DFT results

trigonal Al3InN2As2 (P3m1), P3m1 order with 33% unlike pairs by CHGNet 0.3.0 (machine-learned potential) -> ΔE relative to the P3m1 ordered structure (22% unlike pairs) 0.000 meV atom⁻¹
trigonal W2SSe2Te (P3m1), P3m1 order with 13% unlike pairs by r2SCAN+D3(BJ) (remark: doubtful: a label or description may not fit the structure that was computed) -> ΔE relative to the P3m1 ordered structure (22% unlike pairs) -6.033 meV atom⁻¹